Calculated properties

## low-density amorphous InGaZnO4 (5.53 g/cm³), Zn atom (bonded to 4 O at 1.93 to 2.08 Å), defect-free, quenched sample 6
HSE06 on r2SCAN geometries results
remark: such values missed their lab check; a learned potential made the glass; the sign means little, as η is near 1
⁶⁷Zn quadrupolar coupling constant C_Q: 21.6 MHz

## amorphous mixed oxide of indium, gallium and zinc in the atomic proportions 1:3:6, Zn atom (bonded to 3 O; to 4 O without the defect; 2.37 Å from the defect) at an O vacancy (charge +2; the missing O was bonded to 1 Ga and 3 Zn; nearest metals Ga at 2.1 Å, Zn at 2.4 Å, Zn at 2.4 Å, Zn at 2.6 Å and Zn at 2.9 Å)
LAK on r2SCAN geometries results
remark: such values missed their lab check; a learned potential made the glass; includes a lasting rearrangement of the glass
⁶⁷Zn quadrupolar coupling constant C_Q: 57.3 MHz

## amorphous In-Zn oxide (In:Zn = 1:3), Zn atom (bonded to 5 O; 3.85 Å from the defect) at interstitial H (charge -1; as a hydroxyl; nearest metals Zn at 2.2 Å, Zn at 2.4 Å, Zn at 2.4 Å, In at 2.6 Å and Zn at 2.7 Å)
LAK on r2SCAN geometries results
remark: such values missed their lab check; a learned potential made the glass; it may ionize in a larger cell; metals trap two of the electrons, and in HSE06 such forms are almost never as stable as charge +1; includes a lasting rearrangement of the glass
⁶⁷Zn quadrupolar coupling constant C_Q: -12.8 MHz

## amorphous mixed oxide of indium, gallium and zinc in the atomic proportions 3:2:1, Zn atom (bonded to 5 O at 1.93 to 2.12 Å), defect-free, quenched sample 2
r2SCAN with semicore states results
remark: such values missed their lab check; a learned potential made the glass
⁶⁷Zn quadrupolar coupling constant C_Q: 25.9 MHz

## amorphous mixed oxide of indium, gallium and zinc in the atomic proportions 1:1:2, Zn atom (bonded to 3 O; to 4 O without the defect; 2.53 Å from the defect) at an O vacancy (charge +2; the missing O was bonded to 1 In and 3 Zn; nearest metals In at 2.1 Å, Zn at 2.3 Å, Zn at 2.5 Å, Zn at 2.8 Å and Ga at 3.4 Å)
r2SCAN results
remark: such values missed their lab check; a learned potential made the glass
⁶⁷Zn quadrupolar coupling constant C_Q: 49.9 MHz
EFG asymmetry parameter η: 0.37

## amorphous mixed oxide of indium, gallium and zinc in the atomic proportions 2:1:3, Zn atom (bonded to 4 O; 3.51 Å from the defect) at an O vacancy (charge +2; the missing O was bonded to 1 In, 1 Ga and 2 Zn; nearest metals Zn at 1.8 Å, In at 2.1 Å, Zn at 2.5 Å, Ga at 2.7 Å and Zn at 3.1 Å)
r2SCAN results
remark: such values missed their lab check; a learned potential made the glass; includes a lasting rearrangement of the glass
⁶⁷Zn quadrupolar coupling constant C_Q: 31.0 MHz
EFG asymmetry parameter η: 0.81

## amorphous gallium zinc oxide with an atomic Ga:Zn ratio of 1:1, Zn atom (bonded to 5 O at 1.94 to 2.33 Å), defect-free, quenched sample 2
HSE06 on r2SCAN geometries results
remark: such values missed their lab check; a learned potential made the glass
⁶⁷Zn quadrupolar coupling constant C_Q: 35.1 MHz

## amorphous Ga-Zn oxide (Ga:Zn = 1:2), Zn atom (bonded to 4 O; 2.42 Å from the defect) at interstitial H (charge -1; as a hydroxyl; nearest metals Zn at 2.4 Å, Ga at 2.4 Å, Zn at 2.4 Å, Zn at 2.7 Å and Zn at 2.7 Å)
r2SCAN results
remark: such values missed their lab check; a learned potential made the glass; metals trap two of the electrons, and in HSE06 such forms are almost never as stable as charge +1
⁶⁷Zn quadrupolar coupling constant C_Q: -12.0 MHz
EFG asymmetry parameter η: 0.36

## amorphous In-Ga-Zn oxide (In:Ga:Zn = 2:1:1), Zn atom (bonded to 4 O; 3.69 Å from the defect) at an O vacancy holding one H (charge -1; as H on metal; the missing O was bonded to 1 In, 1 Ga and 2 Zn; nearest metals In at 1.8 Å, Zn at 2.0 Å, Zn at 2.3 Å, Ga at 2.7 Å and Ga at 3.5 Å)
LAK on r2SCAN geometries results
remark: such values missed their lab check; a learned potential made the glass; it may ionize in a larger cell; metals trap two of the electrons, and in HSE06 such forms are almost never as stable as charge +1
⁶⁷Zn quadrupolar coupling constant C_Q: 17.7 MHz

## amorphous mixed oxide of indium, gallium and zinc in the atomic proportions 1:3:2, Zn atom (bonded to 4 O at 1.84 to 2.12 Å), defect-free, quenched sample 7
r2SCAN results
remark: such values missed their lab check; a learned potential made the glass
⁶⁷Zn quadrupolar coupling constant C_Q: -33.8 MHz
EFG asymmetry parameter η: 0.23

## amorphous In-Ga-Zn oxide (In:Ga:Zn = 2:1:2), Zn atom (bonded to 4 O; 3.22 Å from the defect) at interstitial H (charge -1; as H on metal; nearest metals In at 1.8 Å, Zn at 1.8 Å, In at 3.0 Å, Zn at 3.1 Å and Zn at 3.2 Å)
r2SCAN results
remark: such values missed their lab check; a learned potential made the glass; usually not the lowest form at this charge; the sign means little, as η is near 1
⁶⁷Zn quadrupolar coupling constant C_Q: 21.8 MHz
EFG asymmetry parameter η: 0.94

## amorphous mixed oxide of indium, gallium and zinc in the atomic proportions 3:1:2, Zn atom (bonded to 4 O; 3.92 Å from the defect) at an O vacancy holding one H (charge +1; as H on metal; the missing O was bonded to 2 In and 2 Zn; nearest metals Zn at 1.9 Å, In at 2.1 Å, In at 2.9 Å, Zn at 3.1 Å and Ga at 3.1 Å)
LAK on r2SCAN geometries results
remark: such values missed their lab check; a learned potential made the glass
⁶⁷Zn quadrupolar coupling constant C_Q: 28.8 MHz

## amorphous mixed oxide of indium, gallium and zinc in the atomic proportions 4:2:3, Zn atom (bonded to 4 O; 2.90 Å from the defect) at interstitial H (charge +1; as a hydroxyl; nearest metals In at 2.6 Å, In at 2.7 Å, Zn at 2.9 Å, In at 3.2 Å and In at 3.3 Å)
HSE06 on r2SCAN geometries results
remark: such values missed their lab check; a learned potential made the glass
⁶⁷Zn quadrupolar coupling constant C_Q: 37.9 MHz